Calculated properties

Calculations on the reaction Ti(CH3)Cl3* → Ti(CH2)Cl3* + H* on Al-terminated γ-TiAl(110) precovered with 8.8 Cl per nm² (1.37 nm² cell) with rev-vdW-DF2 (remark: the layer has a lower arrangement that the search missed; the surface itself rearranges; counts from the reactant's rearranged layer; the search may have missed a lower arrangement of the layer; may include a further rebuilding of the surface; the layer is metastable) yield a C-H distance in the transition state (breaking bond) of 1.61 Å, a magnitude of the transition state's imaginary frequency (rigid slab) of 1370 cm-1, a net Bader charge on the adsorbate in the transition state of -1.04 e and a zero-point correction to the forward barrier of -0.20 eV.
Calculations on an O atom (bonded to 4 Zn; 2.98 Å from the defect) at an O vacancy with one H 4.4 Å away (charge -1; as H on metal; the missing O was bonded to 2 In and 2 Zn; the metals nearest to the vacant site are In at 1.8 Å, In at 2.0 Å, Zn at 2.2 Å, Zn at 3.2 Å and In at 3.5 Å) in amorphous ternary oxide containing indium and zinc in a mole ratio of 2 to 1 with HSE06 on r²SCAN geometries (remark: such values missed their lab check; a learned potential made the glass; the structure isn't a minimum in HSE06; it may ionize in a larger cell; metals trap two of the electrons, and in HSE06 such forms are almost never as stable as charge +1) yield a quadrupole coupling C_Q of ¹⁷O of -1.15 MHz.
Calculations on a N(i)-N(i) pair in 2H-AlN (charge +1, spin 1/2, about C1 symmetry, nucleus: N with 2 N at 1.34 to 1.40 Å and 2 Al at 1.81 to 2.28 Å, part of the defect and with the most spin) with PBEsol on HSE06 geometries yield an isotropic ¹⁴N hyperfine coupling a of 10.9 MHz, an axial ¹⁴N hyperfine coupling b (A∥ = a + 2b) of 22.8 MHz, a quadrupole coupling eQVzz/h of ¹⁴N of 4.11 MHz and a net spin on the atom (in its Voronoi cell) of 0.386 electrons.
With HSE06 (partly with r²SCAN force constants) + T-matrix and Boltzmann transport, we obtain for Sb on Zn's site in ZnInGaO4 (R3m) (ordered model, charge +1, no free-carrier scattering, 1e20 defects/cm³) (remark: the same calculation in r2SCAN missed its lab check on dopants that give free carriers; the real, disordered material conducts heat much less well) a mean phonon-defect scattering rate from the mass change alone (1.5 THz) of 0.52 ns⁻¹.
Calculations on a Ga atom (with a share of the trapped electrons; neighbours O at 1.91, 1.91 and 1.93 Å; nearest metal Zn at 2.42 Å; 1.98 Å from the defect) at an O vacancy holding one H (charge -1; as H on metal; the missing O was bonded to 1 In, 1 Ga and 2 Zn; nearest metals Ga at 2.0 Å, Zn at 2.1 Å, Zn at 2.1 Å, In at 2.5 Å and Ga at 3.3 Å) in amorphous indium gallium zinc oxide with an atomic ratio of In:Ga:Zn = 3:1:2 with r²SCAN ΔSCF (remark: not checked against measurements; a learned potential made the glass; it may ionize in a larger cell; metals trap two of the electrons, and in HSE06 such forms are almost never as stable as charge +1; without the cell's charged background, about 0.2 eV higher per unit of positive charge) yield a core-level Ga 2p binding-energy shift (relative to its element's mean in the defect-free film) of -0.62 eV.
Calculations on the reaction MoHCp(CO)3* + H* → MoCp(CO)3* + H2* on Mo(110) precovered with 11.4 H per nm² (1.75 nm² cell) with harmonic transition-state theory on rev-vdW-DF2 (remark: this method missed its lab check on clean surfaces' barriers; it may split as it lands; the barrier may be far too high, as the path may not begin at the reactant's lowest pose; only an estimate, as no saddle converged; may be too fast, as any rise to the separated fragments isn't counted) yield a log10 of the forward rate constant in s⁻¹ (200 °C, per site at unit coverages) of 2.2, a log10 of the forward rate constant in s⁻¹ (300 °C, per site at unit coverages) of 4.0 and a log10 of the forward rate constant in s⁻¹ (400 °C, per site at unit coverages) of 5.2.
With PBEsol on HSE06 geometries, we obtain for an Au(Si)-Te(Si) pair in diamond cubic Si (Fd-3m) (charge +1, spin 1, about C3v symmetry, nucleus: Si with 4 Si at 2.32 to 2.36 Å, 3.69 Å from the atom with the most spin, mean of 3 alike) (remark: the ground state is unsure) a net spin on the atom (in its Voronoi cell) of 0.012 electrons.
With PBEsol ΔSCF on r²SCAN+rVV10 geometries, we obtain for a C atom (in C5HF6O2; bonded to H and 2 C) of reacted hexafluoroacetylacetone (enol) (split into C5HF6O2 (on Hf and O) and H (on O)) on bare (001) surface of monoclinic HfO2 (adsorption density 0.95 nm⁻²) (remark: its lab check passed, but had no case like this; the surface is metastable, as it has a lower form; other products may be lower) a core-level C 1s binding energy (from the vacuum level of the adsorbate-free surface, calibrated to one measured line) of 289.61 eV.
Calculations on the reaction Si2H6* → 2 SiH3* on Ru(0001) precovered with 1.9 acac per nm² (1.59 nm² cell, acac: acetylacetonate) with r²SCAN+rVV10//rev-vdW-DF2 (remark: the same calculation in rev-vdW-DF2 missed its lab check on clean surfaces' barriers; the barrier may be too high, as the path starts above the reactants' lowest state; an earlier saddle may be higher) yield an energy of the transition state relative to the gas-phase reactant of -4.40 eV.
Calculations on hydrogen abstraction from CH3OH* by hfac* yielding CH3O* and Hhfac* on the (211) face of iridium (Hhfac: hexafluoroacetylacetone (enol), hfac: hexafluoroacetylacetonate) with r²SCAN+rVV10//rev-vdW-DF2 (remark: not checked against measurements) yield a reaction energy (each species adsorbed separately) of -0.46 eV.
Calculations on the reaction Al(N(CH3)2)(Cp)* → Al(Cp)* + N(CH3)2* on Al/Cu-terminated θ-CuAl2(101) with optB88-vdW//rev-vdW-DF2 (remark: the same calculation in rev-vdW-DF2 missed its lab check) yield an activation barrier from the adsorbed reactant of 0.44 eV.
With RPBE//r²SCAN+rVV10, we obtain for the reaction O-H* + Si2Cl6 → O-Si(SiCl3)Cl2* + HCl (first ligand exchange; SiCl3 = trichlorosilyl) on rutile SnO2(110), hydroxylated with 4.7 terminal OH/nm² and 4.7 bridging OH/nm² (periodic surface cell, 1.29 nm²) (remark: r2SCAN+rVV10 missed its lab check on barriers; a barrierless path may exist; sensitive to the slab's thickness) an activation barrier (from the adsorbed state) of 0.91 eV, a transition-state energy (relative to the separated reactants) of 1.38 eV, a reverse barrier (from the adsorbed products) of 0.52 eV and an overall barrier (largest rise from any state to a later one, desorption included) of 1.38 eV.
Calculations on the ligand transfer F* + HBr → Br* + HF, which hands Br to a top Zr atom (originally bonded to 6 F) on β-phase ZrF4(100) (1.54 nm^2 surface supercell) with r²SCAN+rVV10 (remark: this method missed its lab check on barriers; a barrierless path may exist) yield an activation barrier (from the adsorbed state) of 0.58 eV, a transition-state energy (relative to the separated reactants) of -0.06 eV and a reverse barrier (from the adsorbed products) of 0.24 eV.
Calculations on upward diffusion of subsurface nitrogen at the Al/Ru-terminated (110) facet of RuAl (areal density 1.3 N atoms/nm², from the strongest binding site no more than 2.15 Å below the surface to the strongest one on it) with rev-vdW-DF2 (remark: not checked against measurements) yield an overall barrier (without zero-point energy) of 0.27 eV, a zero-point correction to the barrier of -0.02 eV and a rate prefactor (300 °C) of 7.1e+12 s⁻¹.
Calculations on Hf(NH2)3I + NH3 → Hf(NH2)4 + HI (gas-phase protonolysis) with PW6B95-D3(BJ)//ωB97X-D3(BJ) (remark: the same calculation in ωB97M-V missed its lab check on transition metals' reaction enthalpies) yield a reaction enthalpy at 298 K of 102.5 kJ/mol.
With PBEsol (partly with r²SCAN force constants) + T-matrix and Boltzmann transport, we obtain for C on Te's site in ZnTe (F-43m) (charge -2, no free-carrier scattering, 1e20 defects/cm³) (remark: the same calculation in r2SCAN missed its lab check on dopants that give free carriers; the defect's scattering is probably a little low) a lattice thermal conductivity at 300 K (with only the defect's force-constant change) of 14.8 W/(m K).